Within DFT-r2SCAN, monoclinic K$_3$Tb(PO$_4$)$_2$ (space group P2$_1$/m) is found to have an elastic constant (C44) of 27.9 GPa, an elastic constant (C55) of 33.2 GPa, an elastic constant (C66) of 24.7 GPa, an elastic constant (C15) of 2.5 GPa, an elastic constant (C25) of 4.3 GPa and an elastic constant (C35) of 4.9 GPa. Within r2SCAN+rVV10, tetragonal CsHgCl$_2$ (space group I4/mmm) is found to have an energy of formation of -1.49 eV per atom. Rb2ZnMnCl6 (space group Fm-3m) was studied in r2SCAN+U+rVV10, where its volume equals 24.5 Å³ per atom. Within DFT-r2SCAN, celsian (BaAl$_2$Si$_2$O$_8$) is found to have an energy above hull of 0.0 meV/atom, a cohesive energy of 6.45 eV/atom and a density of 3.37 g/cm³. In the lab, BaAl2Si2O8 (C2/c) shows a density of 3.3 g/cm³ (celsian). cubic K$_4$Np$_3$MoO$_{12}$ (space group Im$\bar{3}$m) was studied in DFT-r2SCAN, where its nearest neighbours (Mo–O) equals 1.94 Å, its nearest neighbours (Np–O) equals 2.11 Å and its nearest neighbours (K–O) equals 2.98 Å. Within DFT-r2SCAN, ZrSb4O12 (space group I4/mmm) is found to have a bulk over shear modulus of 1.53, a longitudinal sound speed of 7.22 km/s, a transverse sound speed of 4.27 km/s, a mean sound speed of 4.73 km/s, a Debye temperature of 601 K and a minimum lattice thermal conductivity of 1.6 W/(m K). Within DFT-r2SCAN, monoclinic ordered Ag$_2$Te$_{0.5}$S$_{0.5}$ (space group C2/c) is found to have a reflectance (450 nm) of 30 %, a reflectance (550 nm) of 33 %, a reflectance (633 nm) of 34 % and a reflectance (650 nm) of 34 %. Within DFT-r2SCAN, rhombohedral SrPtZnGa (space group R3m) is found to have a colour CIELAB (L*) of 84, a colour CIELAB (a*) of -3, a colour CIELAB (b*) of 18 and a colour CIELAB (C*) of 19. Within DFT-r2SCAN, tetragonal Y$_4$Ag$_3$Sn (space group I4/mmm) is found to have a unscreened plasma energy of free electrons of 3.10 eV, a least unscreened plasma energy over polarisations of 2.93 eV, a lowest plasmon of 11.66 eV, a plasmonic quality −ε1/ε2 at 633 nm of 0.08, a sunlight absorbed by an opaque piece of 48 % and a daylight through a 10 nm film of 35 %. Within DFT-r2SCAN, monoclinic Pd$_8$InTe$_2$ (space group C2/m) is found to have an electrons per atom (filled shells, Pd 4d) of 9.3, a band centre from the Fermi level (filled shells, Pd 4d) of -2.74 eV, an electrons per atom (filled shells, In 5s) of 1.1, a band centre from the Fermi level (filled shells, In 5s) of -6.34 eV, an electrons per atom (filled shells, In 5p) of 2.0 and a band centre from the Fermi level (filled shells, In 5p) of -3.61 eV. tetragonal BiMnIrO$_6$ (space group P4$_2$nm) was studied in r2SCAN+U, where its mean Bader basin volume (Bi) equals 13.8 Å³, its mean Bader basin volume (Mn) equals 8.3 Å³, its mean Bader basin volume (Ir) equals 11.7 Å³ and its mean Bader basin volume (O) equals 12.1 Å³. orthorhombic ScRhSi$_2$ (space group Pnma) was studied in DFT-r2SCAN, where its unscreened plasma energy of free electrons equals 2.52 eV, its least unscreened plasma energy over polarisations equals 1.26 eV, its lowest plasmon equals 19.17 eV, its sunlight absorbed by an opaque piece equals 50 %, its daylight through a 10 nm film equals 17 % and its width of hyperbolic range equals 0.02 eV. Within DFT-r2SCAN, Ca2FeZnN (space group P4/mmm) is found to have a reflectance (450 nm) of 41 %, a reflectance (550 nm) of 45 %, a reflectance (633 nm) of 44 % and a reflectance (650 nm) of 44 %. Within DFT-r2SCAN, monoclinic Ti$_3$Cu$_2$Al$_4$ (space group C2/m) is found to have a nearest neighbours (Cu–Al) of 2.39 Å, a nearest neighbours (Ti–Cu) of 2.74 Å and a nearest neighbours (Ti–Al) of 2.78 Å. Within r2SCAN shifted to the HSE06 gap, triclinic NaAgZr$_2$F$_{11}$ (space group P$\bar{1}$) is found to have a refractive index at long wavelengths of 1.52, an electronic permittivity of 2.30, a refractive index at 589 nm of 1.54, a birefringence at long wavelengths of 0.080, a birefringence at 589 nm of 0.098 and a Abbe number of 28. monoclinic Sr$_2$PbZrO$_6$ (space group P2$_1$/c) was studied in r2SCAN shifted to the HSE06 gap, where its refractive index at long wavelengths equals 2.04, its electronic permittivity equals 4.18, its refractive index at 589 nm equals 2.10, its birefringence at long wavelengths equals 0.010, its birefringence at 589 nm equals 0.011 and its Abbe number equals 25.